First-principles data

compound	space group	system	theory	remark	result
Ca segregant at the coincidence interface between Cu(111) and β-Si3N4(0001)	-	substituting for Cu 0.3 Å from the interface plane, one solute atom per 0.50 nm², matched at 9:1 surface cells, rotated by 0°, Si3N4 strained by -0.3% and -0.3%	r²SCAN	not checked against measurements; an idealized interface, with no sites tried inside the Si3N4	impurity segregation energy with respect to the substitutional position in bulk Cu (negative = attractive) -2.33 eV
ZnS	F-43m	Be on Zn's site at the intrinsic stacking fault on (111), charge 0	r²SCAN	-	Bader charge on Be at the site closest to the fault plane 1.68 e; nearest-neighbour distance of Be at the site closest to the fault plane 2.163 angstrom; Bader charge of Be far from the fault 1.68 e; Be nearest-neighbour distance far from the fault plane 2.161 angstrom; relaxation volume at a bulk-like site far from the fault plane -11.5 Å^3